Computed values

- Sr2HfO4 (space group P42/ncm), substitutional Sn impurity at the Hf site (SnHf): r2SCAN, against HSE06's band edges donor depth below Ec 4.74 eV, acceptor transition level relative to the valence band maximum 5.10 eV, depth of the defect's deepest level from the nearer band edge 0.68 eV, defect luminescence band maximum 3.42 eV, classical capture barrier height in the configuration coordinate diagram 2.23 eV
- Sr12Al14O33 (space group I-4), substitutional Fe impurity at the Al site (FeAl): r2SCAN, against HSE06's band edges donor depth below Ec 2.01 eV, acceptor transition level relative to the valence band maximum 2.74 eV, depth of the defect's deepest level from the nearer band edge 0.83 eV
- La3GaO6 (space group Cmc21), Be at an interstitial site (Be_i): r2SCAN, against HSE06's band edges donor depth below Ec 1.68 eV, depth of the defect's deepest level from the nearer band edge 1.68 eV
- HfTiO4 (space group P21212), interstitial Cl: r2SCAN, against HSE06's band edges donor depth below Ec 1.94 eV, acceptor transition level relative to the valence band maximum 2.40 eV, depth of the defect's deepest level from the nearer band edge 1.94 eV
- SrBi2O4 (space group C2/m), Ni on Bi's site: r2SCAN+rVV10, against HSE06's band edges donor depth below Ec 2.96 eV, acceptor transition level relative to the valence band maximum 2.05 eV, depth of the defect's deepest level from the nearer band edge 1.68 eV, defect luminescence band maximum 1.11 eV, classical capture barrier height in the configuration coordinate diagram 0.33 eV
- Hf2ON2 (space group P1), C at an interstitial site (C_i): r2SCAN, against HSE06's band edges donor depth below Ec 0.86 eV, depth of the defect's deepest level from the nearer band edge 1.44 eV
- Mg3BN3 (space group P4/mmm), Au at an interstitial site (Au_i): r2SCAN, against HSE06's band edges donor depth below Ec 0.21 eV, depth of the defect's deepest level from the nearer band edge 0.21 eV
- Ag2HgGeTe2Se2 (space group C2), Be at an interstitial site (Be_i): a hydrogen-like model (on r2SCAN+rVV10's band mass) (remark: a hydrogen-like estimate) donor depth below Ec 0.01 eV, depth of the defect's deepest level from the nearer band edge 0.03 eV
- pyrochlore Y2Ge2O7 (space group Fd-3m), Ir on Ge's site: r2SCAN, against HSE06's band edges donor depth below Ec 2.84 eV, acceptor transition level relative to the valence band maximum 3.24 eV, depth of the defect's deepest level from the nearer band edge 2.35 eV
- 6H-SiC (space group P63mc), Mn on Si's site: r2SCAN, against HSE06's band edges donor depth below Ec 1.43 eV, acceptor transition level relative to the valence band maximum 1.96 eV, depth of the defect's deepest level from the nearer band edge 1.43 eV
- Au2(SeO3)2(SeO4) (space group Cmc21), substitutional Si impurity at the Se site (SiSe): r2SCAN+rVV10, against HSE06's band edges donor depth below Ec 1.83 eV, acceptor transition level relative to the valence band maximum 2.35 eV, depth of the defect's deepest level from the nearer band edge 0.84 eV, defect luminescence band maximum 1.59 eV, classical capture barrier height in the configuration coordinate diagram 2.61 eV
- Zn2TaN3 (space group Cmc21), C at an interstitial site (C_i): r2SCAN, against HSE06's band edges donor depth below Ec 1.71 eV, acceptor transition level relative to the valence band maximum 2.60 eV, depth of the defect's deepest level from the nearer band edge 1.71 eV
- LaP7 (space group P21/c), Ca on La's site: r2SCAN, against HSE06's band edges donor depth below Ec 1.15 eV, acceptor transition level relative to the valence band maximum 0.29 eV, depth of the defect's deepest level from the nearer band edge 0.29 eV
- V2O5 (space group Pnma), substitutional Rh impurity at the vanadium site (Rh_V): r2SCAN+rVV10, against HSE06's band edges donor depth below Ec 2.17 eV
- La3Sc5O12 (space group Ia-3d), Ag on Sc's site: r2SCAN, against HSE06's band edges donor depth below Ec 3.85 eV, acceptor transition level relative to the valence band maximum 1.58 eV, depth of the defect's deepest level from the nearer band edge 2.19 eV
- In3GaSb4 (space group P-43m), interstitial N: r2SCAN+rVV10, against HSE06's band edges donor depth below Ec 0.23 eV, depth of the defect's deepest level from the nearer band edge 0.17 eV
- Zr3Pt3Sb4 (space group I-43d), Sc on Pt's site: r2SCAN, against HSE06's band edges donor depth below Ec 0.39 eV, depth of the defect's deepest level from the nearer band edge 0.53 eV
- dolomite-type SrSn(BO3)2 (space group R-3), S at an interstitial site (S_i): r2SCAN, against HSE06's band edges donor depth below Ec 3.94 eV, acceptor transition level relative to the valence band maximum 3.72 eV, depth of the defect's deepest level from the nearer band edge 2.05 eV
- Bi12SnO20 (space group I23), Mn on Sn's site: r2SCAN, against HSE06's band edges donor depth below Ec 1.22 eV, acceptor transition level relative to the valence band maximum 2.29 eV, depth of the defect's deepest level from the nearer band edge 1.22 eV
- SiN2 (space group Pa-3), substitutional Se impurity at the N site (SeN): r2SCAN, against HSE06's band edges donor depth below Ec 2.14 eV, acceptor transition level relative to the valence band maximum 4.81 eV, depth of the defect's deepest level from the nearer band edge 2.14 eV
- Cu2HgSnSe2S2 (space group C2), Na at an interstitial site (Na_i): a hydrogen-like model (on r2SCAN's band mass) (remark: a hydrogen-like estimate) donor depth below Ec 0.00 eV, depth of the defect's deepest level from the nearer band edge 0.00 eV
- Ba6Ge2O (space group P21/c), interstitial Br: a hydrogen-like model (on r2SCAN's band mass) (remark: a hydrogen-like estimate) donor depth below Ec 0.01 eV, depth of the defect's deepest level from the nearer band edge 0.01 eV
- BeZnSi2P4 (space group I-4), interstitial H: r2SCAN, against HSE06's band edges donor depth below Ec 0.60 eV, depth of the defect's deepest level from the nearer band edge 0.60 eV, acceptor transition level relative to the valence band maximum 1.37 eV, formation energy of interstitial H⁺ with the Fermi level at the valence band maximum 0.78 eV
- GeSe2 (space group Fdd2), substitutional As impurity at the Se site (AsSe): r2SCAN+rVV10, against HSE06's band edges donor depth below Ec 1.52 eV, acceptor transition level relative to the valence band maximum 1.65 eV, depth of the defect's deepest level from the nearer band edge 0.96 eV, defect luminescence band maximum 1.36 eV, classical capture barrier height in the configuration coordinate diagram 1.60 eV
- La4Bi2O9 (space group P1), substitutional Pb impurity at the Bi site (PbBi): r2SCAN, against HSE06's band edges donor depth below Ec 2.49 eV, acceptor transition level relative to the valence band maximum 1.19 eV, depth of the defect's deepest level from the nearer band edge 1.19 eV
- cubic RuO4, O vacancy (VO): r2SCAN+rVV10, against HSE06's band edges donor depth below Ec 0.87 eV, depth of the defect's deepest level from the nearer band edge 0.87 eV
- diamond-cubic Ge (space group Fd-3m), Ir on Ge's site: r2SCAN, against HSE06's band edges donor depth below Ec 0.68 eV, acceptor transition level relative to the valence band maximum 0.34 eV, depth of the defect's deepest level from the nearer band edge 0.34 eV
- orthorhombic BaTiO3, Cl at an interstitial site (Cl_i): r2SCAN, against HSE06's band edges donor depth below Ec 1.87 eV, depth of the defect's deepest level from the nearer band edge 1.87 eV
- CaBi2O6 (space group P-31m), interstitial Ga: a hydrogen-like model (on r2SCAN's band mass) (remark: a hydrogen-like estimate) donor depth below Ec 0.04 eV
- InS (space group I4/mmm), C at an interstitial site (C_i): r2SCAN, against HSE06's band edges donor depth below Ec 0.06 eV, depth of the defect's deepest level from the nearer band edge 0.10 eV
- Cu2GeTeS2 (space group Imm2), substitutional Re impurity at the Cu site (ReCu): r2SCAN, against HSE06's band edges donor depth below Ec 0.67 eV, acceptor transition level relative to the valence band maximum 0.82 eV, depth of the defect's deepest level from the nearer band edge 0.34 eV
- Ga7BN8 (space group Cm), substitutional Cr impurity at the Ga site (CrGa): r2SCAN, against HSE06's band edges donor depth below Ec 1.51 eV, acceptor transition level relative to the valence band maximum 3.03 eV, depth of the defect's deepest level from the nearer band edge 1.51 eV